Simulation summary

InBiBa2S5 in No. 36; r²SCAN+rVV10; static dielectric constant: 24
cubic double perovskite NbAlSr2O6; HSE06; theoretical least direct gap: 4.51 eV; theoretical band gap with spin-orbit coupling: 4.47 eV
Pt3Ni7 in No. 25; r2SCAN; shear modulus: 88 GPa; Young's modulus: 234 GPa
inverse spinel Zn2SnO4 in Imma, gap: HSE06, wavelength: 589, thickness: 500; r²SCAN with independent particles and HSE06's gap, at long wavelengths; long-wave refractive index by independent particles: 1.93; long-wave birefringence by independent particles: 0.036; vs experiment: Zn2SnO4 (Fd-3m): refractive index = 2
C6H12O in Pc; HSE06; theoretical band gap: 7.2 eV
SnMgSr (101) in No. 62; BEEF-vdW, on RPBE's structures; adsorption energy of H by BEEF-vdW: -0.73 eV; adsorption energy of CO by BEEF-vdW: -0.65 eV; adsorption energy of H less that of CO by BEEF-vdW: -0.08 eV
Ga3NiHf2 in No. 8; r2SCAN; volume: 16 Å³/atom
IrNiSm in No. 74; r2SCAN; volume: 17 Å³/atom
Zn16O15Te in No. 8; B3LYP; theoretical band gap: 2.0 eV
Ni5SbTe2 in No. 139; PBEsol; volume: 16 Å³/atom
W2LaLiO8 in No. 2; the study of doping limits (r²SCAN, against HSE06's band edges); n-type doping limit below the conduction-band bottom: 0.63 eV; p-type doping limit above the valence-band top: 2.17 eV
MoSi2-type CuHf2 (001) in No. 139; the study of adsorption in BEEF-vdW (on RPBE's structures); spread of the adsorption energy of OH over BEEF-vdW's ensemble: 0.28 eV; spread of the adsorption energy of Cl over BEEF-vdW's ensemble: 0.17 eV; spread of the adsorption energy of Cl less that of OH over BEEF-vdW's ensemble: 0.15 eV
Al3CuAs2Se2 in No. 115; HSE06; formation energy: -0.7 eV/atom
Ti2Hf in No. 191; r2SCAN; bulk modulus: 105 GPa
Rh2SrB2 in No. 70, temperature: 1600; PET-MAD corrected by r²SCAN, by classical dynamics; mean linear thermal expansion from 300 K to 1600 K in dynamics under a potential corrected by DFT: 10.0 10⁻⁶/K
K2Ga3 in I4/mmm; r²SCAN+rVV10; formation energy: -0.2 eV/atom